crystal & space group & case & functional & remark & result \\
\hline
CoSiV & F$\bar{4}$3m, no. 216 & - & DFT-PBE & - & K$_{0}$ 193 GPa \\
HfZrP2Br2 & - & sheet & DFT-PBE & doubtful & electron band mass 1.88 m0 \\
H2SeO4 & P212121 & - & rev-vdW-DF2 & doubtful & orientationally averaged effective hole mass (harmonic average) 4.926 m0 \\
O$_{8}$Ti$_{3}$Zr & C222, no. 21 & - & DFT-PBE & - & cell volume per atom 12.4 Å³ per atom \\
CdS$_{3}$Zn$_{2}$ & P3m1, no. 156 & - & PET-OMAD-S (machine-learned potential) & - & K$_{0}$ 69 GPa \\
chalcopyrite BeN$_{2}$Si & I$\bar{4}$2d, no. 122 & +1.6% uniaxial strain along [001] & DFT-PBE & - & calculated electronic band gap 3.55 eV \\
Si4Ge3C & P-43m & +1.5% biaxial strain in the (001) plane & DFT-r2SCAN & - & D$_{calc}$ 3.870 g/cm^3; mean NN distance 2.166 Å; min. C–1NN distance 2.040 Å; longest C bond length in the first coordination shell 2.040 Å; perpendicular strain ε$_{⊥}$ along the (001) normal -1.067 % \\
Hf$_{2}$O$_{8}$SnZr & P1, no. 1 & +0.8% uniaxial strain along [001] & DFT-PBEsol & - & electron band mass 1.34 m0 \\
Al$_{2}$Ga$_{2}$InP$_{5}$ & R3m, no. 160 & +1.5% biaxial strain in the (11-20) plane & DFT-PBEsol & - & perpendicular strain ε$_{⊥}$ along the (11$\bar{2}$0) normal -0.882 % \\
CrNaO$_{2}$ & C2/m, no. 12 & - & HSE03 & - & calculated electronic band gap 4.28 eV \\
In$_{2}$GaAlS$_{6}$ & Cm, #8 & - & PET-MAD-S 1.6 (machine-learned potential) & - & cell volume per atom 22.3 Å³ per atom \\
Co3NiSi8 & C2/m & +1.6% biaxial strain in the (100) plane & DFT-PBE & - & cell volume per atom 13.2 Å³ per atom \\
Ge$_{2}$HfO$_{8}$Ti & Immm, no. 71 & - & RPBE & - & electron band mass 0.44 m0 \\
zinc blende BeS & - & - & DFT-PBEsol & - & low-frequency dielectric constant 7.3 \\
Cd$_{2}$SeTe$_{2}$Zn & P3m1, no. 156 & - & PET-OMAD-S (machine-learned potential) & - & Hill shear modulus 16.25 GPa; E$_{VRH}$ 43.55 GPa; stiffness matrix element C11 68.25 GPa; stiffness matrix element C12 32.84 GPa; stiffness matrix element C13 30.95 GPa; stiffness matrix element C33 82.69 GPa \\
Ru4GeSi3 & R3 & +4.5% uniaxial strain along [0001] & DFT-PBEsol & - & energy relative to the unstrained structure 25.31 meV atom⁻¹; σ$_{uniaxial}$ (tensile > 0) 13.33 GPa \\
half-Heusler PtSbSc & F$\bar{4}$3m, no. 216 & - & PET-OMAD-S (machine-learned potential) & - & Hill shear modulus 53.20 GPa; E$_{VRH}$ 137.5 GPa; stiffness matrix element C11 166.3 GPa; stiffness matrix element C12 82.16 GPa; stiffness matrix element C44 62.27 GPa; Poisson's ratio (Hill) 0.292 \\
BaSrTi2O6 & P4/mmm & -2.4% biaxial strain in the (100) plane & revPBE & doubtful & orientationally averaged effective hole mass (harmonic average) 1.186 m0 \\
PbSe$_{5}$Sn$_{4}$ & I4/mmm, no. 139 & - & vdW-DF & - & cell volume per atom 31.1 Å³ per atom \\
Fe2Co3Ni3 & Pmmm & - & DFT-PBE & - & longest Ni bond length in the first coordination shell 2.521 Å \\
H$_{2}$OSn$_{2}$ & C2/m, no. 12 & +0.75% biaxial strain in the (010) plane & rev-vdW-DF2 & - & cell volume per atom 17.2 Å³ per atom \\
Ga6P5As & P-4m2 & - & DFT-PBEsol & - & calculated minimum vertical band gap 1.393 eV \\
MnNbPSb & P3m1, no. 156 & at 2 GPa & DFT-PBEsol & - & mean density of states in a window of roughly ±0.2 eV centred on E$_{F}$ 0.490 states/eV per atom; average v$_{F}$ 2.627 10⁵ m/s; spin polarisation near the Fermi level -30.82 %; maximum site-projected spin moment 2.010 μB \\
As$_{2}$In$_{2}$Sr & P6$_{3}$/mmc, no. 194 & -1.2% uniaxial strain along [11-20] & DFT-PBEsol & - & energy relative to the unstrained structure 1.037 meV atom⁻¹; σ$_{uniaxial}$ (tensile > 0) -0.966 GPa \\